Calculated properties

YSc₄In₃N₈ (space group P2/m), neutral Sc vacancy (V_Sc) (site 2 of 2), 32-atom cell by DFT (r2SCAN) (remark: doubtful: the moment doesn't fit the electron count, so bands are partly filled on this k-mesh) => calculated max. energy gap near EF 1.460 eV, calculated energy gap between occupied and unoccupied states 0.000 eV